{"formula": "CF2 adsorbed on the clean Cu(111) surface", "case": "adsorbed as the whole molecule, 1.14 per square nanometre", "xc": "r2SCAN+rVV10", "min. d(C–Cu), adsorbate C to surface Cu [Å]": 1.99, "largest Δd(C-F) on adsorption [Å]": 0.038}